compound & space group & case & method & remark & result \\
\hline
Hf$_2$TiSe$_6$ & - & 2D sheet & LDA & - & CBM depth below vacuum 5.49 eV \\
(100)-oriented tetragonal Ba$_4$SbTe$_2$Cl surface & I4/mmm, tetragonal & 6.9 Å slab & HSE & - & average distance from each atom to its closest neighbor 3.337 Å; distance between the top and bottom atomic planes of the slab 3.653 Å; minimum nearest-neighbour distance 3.231 Å \\
(100)-oriented monoclinic Co$_8$Pt$_3$ surface & C2/m, monoclinic & 7.8 Å slab & r²SCAN & - & surface formation energy 2.40 J/m2 \\
tetragonal Mn$_2$Fe$_3$ & P4/mmm, tetragonal & - & r²SCAN & doubtful: the cells may be in different spin or electronic states, so their differences needn't come from the stated change & electronic DOS in a window of about ±0.4 eV centered on the Fermi energy 0.824 states/eV per atom; spin polarization near E$_F$ -22.40 %; largest atomic spin magnetic moment 3.560 Bohr magnetons \\
rhombohedral TaVCrC$_2$ & R3m, rhombohedral & Si dopant on a C site (next to 3 Ta and 3 V), sublattice concentration 1/14 & r²SCAN+rVV10 & - & electronic DOS in a window of about ±0.4 eV centered on the Fermi energy 0.599 states/eV per atom \\
CsHgBiF6 & P312 & (11-20) surface, 12.5 Å film & r²SCAN & - & average distance from each atom to its closest neighbor 2.236 Å; distance between the top and bottom atomic planes of the slab 10.77 Å; minimum nearest-neighbour distance 1.993 Å \\
monoclinic MgAl$_4$O$_7$ & C2/c, monoclinic & neutral Mg monovacancy, 48-atom cell, chemical potentials of the pure elements & SevenNet-0+D3(BJ) (machine-learned potential) & - & E$_{form}$ 9.40 eV \\
(100)-oriented monoclinic ordered GaAs$_{0.5}$Sb$_{0.5}$ surface & P2$_1$, monoclinic & 11.4 Å slab & r²SCAN+SOC & - & WF 4.56 eV \\